Calculated properties

* β-Ga2O3 [C2/m], Ca on Ga's site next to Fe on Ga's site, charge -1, spin 5/2, on the Ga site with 6 O at a mean 2.00 Å and the Ga site with 6 O at a mean 2.00 Å, about C1 symmetry, nucleus: Fe with 6 O at 1.88 to 2.13 Å, part of the defect and with the most spin: DD-PBE0 on HSE06 geometries (remark: transition-metal guests' couplings missed their lab check; the orbital term is left out, and may be large) ⁵⁷Fe isotropic HFC constant -21.1 MHz, ⁵⁷Fe dipolar hyperfine parameter A_dip (A∥ = A_iso + 2A_dip) 0.07 MHz
* wurtzite GaN, complex of interstitial N and a Fe-on-Ga substitution (Nᵢ–Fe(Ga)), charge +2, spin 2, about C1 symmetry, nucleus: Fe with 5 N at 1.93 to 2.04 Å, part of the defect and with the most spin: PBEsol on HSE06 geometries (remark: transition-metal guests' couplings missed their lab check; may be spin-contaminated; the orbital term is left out, and may be large) ⁵⁷Fe isotropic HFC constant -5.59 MHz, ⁵⁷Fe dipolar hyperfine parameter A_dip (A∥ = A_iso + 2A_dip) 3.01 MHz
* C [Fd3̄m], Fe on a lattice site (Fe(C)), charge +1, spin 1/2, about D2d symmetry, nucleus: Fe with 4 C at 1.75 Å, part of the defect and with the most spin: DD-PBE0 on HSE06 geometries (remark: transition-metal guests' couplings missed their lab check; the orbital term is left out, and may be large) ⁵⁷Fe isotropic HFC constant -1.86 MHz, ⁵⁷Fe dipolar hyperfine parameter A_dip (A∥ = A_iso + 2A_dip) 21.1 MHz
* rutile GeO2 [P42/mnm], Fe on Ge's site, charge 0, spin 1, about D2h symmetry, nucleus: Fe with 6 O at 1.87 to 1.88 Å, part of the defect and with the most spin: hybrid DFT (HSE06) (remark: transition-metal guests' couplings missed their lab check; the orbital term is left out, and may be large) ⁵⁷Fe isotropic HFC constant -15.7 MHz, ⁵⁷Fe dipolar hyperfine parameter A_dip (A∥ = A_iso + 2A_dip) 11.8 MHz